When CHCHC* decomposition to CHC* and CH* over the Si-terminated (210) facet of HfSi (lattice parameters ordered b < c < a) is calculated with optB88-vdW//rev-vdW-DF2 (remark: not checked against measurements), the reaction energy (each species adsorbed separately) is 0.69 eV.
When the reaction Si-N + CH3OH → Si-OCH3 + H-N of one molecule with one Si-N bond in Si$_2$N$_2$O glass (single site selected for low E$_{TS}$, d(Si–N) = 1.72 Å, attacked Si bonded to 1 O + 3 N, leaving N to 3 Si, ∠Si–N–Si = 87° and 122° from this bond) is calculated with r2SCAN+rVV10 (remark: this method missed its lab check on reaction energies; a learned potential made the glass; the attacked bond doesn't fully break), the reaction energy (from the free gas and the empty glass, negative if favourable) is 0.19 eV.
We ran r2SCAN+rVV10//rev-vdW-DF2 on the SiH$_2$CH$_3$–H bond-breaking step SiH$_3$CH$_3$* → SiH$_2$CH$_3$* + H* on Si-terminated t-WSi$_2$(112) with 4.8 CH$_3$ nm⁻² preadsorbed (slab cell with a surface area of 1.24 nm²) (remark: not checked against measurements; the surface itself rearranges) and found that its reaction energy (each species adsorbed separately) is -0.45 eV.
We ran optB88-vdW//rev-vdW-DF2 on SiH$_2$I$_2$(ads) → SiH$_2$I(ads) + I(ads) on Si-terminated Mo$_3$Si(110), PF$_3$-precovered at 3.7 nm⁻² (slab cell with a surface area of 1.35 nm²) (remark: not checked against measurements; the layer rearranges into a higher form than its reference, and a lower one may exist) and found that its reaction energy (each species adsorbed separately) is -0.55 eV.